Calculated properties

[r²SCAN+rVV10 shifted to the HSE06 gap] triclinic C13H10N2O2 (space group P-1): refractive index in the long-wavelength limit = 1.79, high-frequency dielectric constant = 3.20, index of refraction n for 589 nm light = 1.84, zero-frequency electronic birefringence Δn(0) = 0.504, birefringence value (Δn) at λ = 589 nm = 0.562, Abbe's number = 21
[r²SCAN+rVV10 shifted to the HSE06 gap] monoclinic Ge(NH2)2F2 (space group C2/m): refractive index in the long-wavelength limit = 1.63, high-frequency dielectric constant = 2.67, index of refraction n for 589 nm light = 1.65, zero-frequency electronic birefringence Δn(0) = 0.066, birefringence value (Δn) at λ = 589 nm = 0.073, Abbe's number = 69